* lithium metatitanate (Li$_{2}$TiO$_{3}$) (space group #129): r2SCAN density ρ 2.65 g cm⁻³, decomposition energy (negative if stable) 95 meV atom⁻¹, energy of cohesion 5.50 eV/atom [expt.: Li2TiO3 (C2/c): density = 3.42 g/cm³]
* Sc3CoNi2Sb3 (space group Imm2): r2SCAN relative excess of N(E) just below E$_{F}$ over N(E) just above 56 %, smaller of the densities of states just below and just above the Fermi level 0.30 per eV per atom
* diantimony pentoxide (Sb$_{2}$O$_{5}$) (space group #15): diffusion Monte Carlo on cohesion (with LDA's fixed nodes) DMC atomization energy per atom 4.28 eV/atom [expt.: cohesive energy = 4.2 eV per atom]
* zirconium oxide (ZrO$_{2}$) (space group #139): r2SCAN density ρ 3.07 g cm⁻³, decomposition energy (negative if stable) 228 meV atom⁻¹, energy of cohesion 7.31 eV/atom [expt.: ZrO2 (monoclinic, P21/c): density = 5.73 g/cm³; ZrO2 (phase not stated): cohesive energy = 7.573 eV per atom (heats of formation)]